We ran DFT-r2SCAN on Sr2Ag2Ge in C2/m and found that its avg. Bader charge (Sr) is 1.37 e, its avg. Bader charge (Ag) is -0.85 e and its avg. Bader charge (Ge) is -1.05 e.